GaN (gallium(III) nitride), pair made of substitutional Cd on the Ga site and substitutional Mg on the Ga site, charge -1, spin 1/2, about Cs symmetry, nucleus: N with 2 Ga at 1.91 Å, 1 Mg at 2.05 Å and 1 Cd at 2.25 Å, with the most spin by r²SCAN on HSE06 geometries (remark: in a test radical the isotropic part was over 25% off the all-electron value) -> isotropic ¹⁴N hyperfine coupling a 34.6 MHz, axial ¹⁴N hyperfine coupling b (A∥ = a + 2b) 26.5 MHz
wurtzite AlN [P63mc], Hf on Al's site next to O on N's site, charge +1, spin 1/2, about C1 symmetry, nucleus: N with 3 Al at 1.87 to 1.90 Å and 1 Hf at 2.10 Å, 2.1 Å from the atom with the most spin by DD-PBE0 on HSE06 geometries -> isotropic ¹⁴N hyperfine coupling a 13.4 MHz, axial ¹⁴N hyperfine coupling b (A∥ = a + 2b) 1.85 MHz, quadrupole coupling eQVzz/h of ¹⁴N -0.80 MHz, net spin on the atom (in its Voronoi cell) 0.041 electrons
zinc-blende boron nitride, substitutional Fe on the B site, charge 0, spin 5/2, about Td symmetry, nucleus: N with 3 B at 1.53 Å and 1 Fe at 1.81 Å, 1.81 Å from the atom with the most spin, mean of 4 alike by PBEsol on HSE06 geometries -> isotropic ¹⁴N hyperfine coupling a 1.01 MHz, axial ¹⁴N hyperfine coupling b (A∥ = a + 2b) 1.80 MHz, quadrupole coupling eQVzz/h of ¹⁴N -1.42 MHz, net spin on the atom (in its Voronoi cell) 0.208 electrons